compound & symmetry & functional & atomic volume [A^3/atom] \\
\hline
tetragonal Mg2Rh5GaB2 & P4/mbm, tetragonal & r²SCAN & 13 \\
Hf2WAu & P4/mmm & r²SCAN & 19 \\
orthorhombic BaSr6Mg6 & Immm, orthorhombic & r²SCAN & 40 \\
rhombohedral ordered Rb0.5K0.5Br & R-3m, rhombohedral & r2SCAN+rVV10 & 37 \\
monoclinic Ti5NbN6 & C2/m, monoclinic & r²SCAN & 10 \\
orthorhombic TiRhPtCu & Pmmm, orthorhombic & r²SCAN & 14 \\
LaGa2Sn & P4/mmm & r²SCAN & 24 \\
hexagonal Nb2BP & P6_3/mmc, hexagonal & r²SCAN & 14 \\